DFT results

fluorine-functionalized amorphous HfO2 at a coverage of 6.7 F/nm², reaction [C2H6N]* + MoO2Cl2 → Cl* + [C2H6N]MoO2Cl at a full inhibitor layer of (dimethylamino)trimethylsilane (bound by SiMe3(NMe2) + F* → C2H6N* + SiC3H9F; 2.5 per nm²), surface cell area 1.19 nm², p = 10 Pa
functional: transition-state theory on ωB97M-V//r²SCAN+rVV10
remark: not checked against measurements; from a constrained structure, not a true saddle; one patch of a glass that a learned potential made; the slab has a lower form; with estimated vibrations
log10 of the net rate per site in s⁻¹, ignoring competing reactions (250 °C): -0.5
log10 of the net rate per site in s⁻¹, ignoring competing reactions (400 °C): -0.6
log10 of the net rate per site in s⁻¹, ignoring competing reactions (550 °C): -0.6

bare (100) face of TiN, reaction [C4H10O3P]* + Mo(CO)6 → [C4H10O3P]Mo(CO)5* + CO at a full inhibitor layer of butylphosphonic acid (bound by BuPO3H2 → PC4H10O3* + ½ H2; 5.6 per nm²), less one molecule per cell,, 1.78 nm² surface unit cell
functional: rev-vdW-DF2//r²SCAN+rVV10
remark: not checked against measurements; from a constrained structure, not a true saddle; its electronic state is in doubt
activation barrier (from the adsorbed state): 4.12 eV

clean Ru(0001), reaction Ru(tmm)(CO)3 → Ru(tmm)(CO)3* (between the inhibitors; Ru(tmm)(CO)3 = tricarbonyl(trimethylenemethane)ruthenium) at a full inhibitor layer of acetone (bound by acetone → C3H5O* + ½ H2; 4.4 per nm²), less one molecule per cell,, surface cell area 1.57 nm², p = 10 Pa
functional: transition-state theory on rev-vdW-DF2//r²SCAN+rVV10
remark: not checked against measurements; a lower path may exist; from a constrained structure, not a true saddle; the inhibitors move aside, over an unknown barrier; the top may be a constrained point on the way into the layer; with estimated vibrations
Arrhenius activation energy of the reaction from the adsorbed state (250 °C): 0.81 eV
log10 of the rate constant of the reaction from the adsorbed state in s⁻¹ (250 °C): 5.1
log10 of the reverse rate constant in s⁻¹ (250 °C): -11.4
log10 of the reaction probability per collision (250 °C): -7.3

hydroxylated SiO2(101) in the α-cristobalite phase with 4.9 single (Q³) silanol sites per nm², reaction Ru(tmm)(CO)3 → Ru(tmm)(CO)2* + CO (Ru(tmm)(CO)3 = tricarbonyl(trimethylenemethane)ruthenium) at a full inhibitor layer of (dimethylamino)trimethylsilane (bound by SiMe3(NMe2) + H* → SiC3H9* + C2H7N; 2.5 per nm²), less one molecule per cell,, surface cell area 1.63 nm², p = 10 Pa
functional: transition-state theory on optB88-vdW//r²SCAN+rVV10
remark: not checked against measurements; with estimated vibrations
log10 of the net rate per site in s⁻¹, ignoring competing reactions (150 °C): -10.9
log10 of the net rate per site in s⁻¹, ignoring competing reactions (250 °C): -8.8
log10 of the net rate per site in s⁻¹, ignoring competing reactions (350 °C): -7.4

clean W(110), reaction [C6H6N]* + ZrCl4 → Cl* + [C6H6N]ZrCl3* at a full inhibitor layer of aniline (bound by aniline → C6H6N* + ½ H2; 2.7 per nm²), 1.48 nm² surface unit cell
functional: rev-vdW-DF2//r²SCAN+rVV10
remark: not checked against measurements
reaction energy (from the separated reactants to the adsorbed products): -1.05 eV

clean Cu(111), reaction [C6H6N]* + Ru(EtCp)2 → EtCp* + [C6H6N]Ru(EtCp) (Ru(EtCp)2 = bis(ethylcyclopentadienyl)ruthenium) at a full inhibitor layer of aniline (bound by aniline → C6H6N* + ½ H2; 5.4 per nm²), less one molecule per cell,, 1.48 nm² surface unit cell
functional: r²SCAN+rVV10
remark: not checked against measurements; a surface atom is drawn up, over an unknown barrier
reaction energy (from the separated reactants to the separated products): 3.97 eV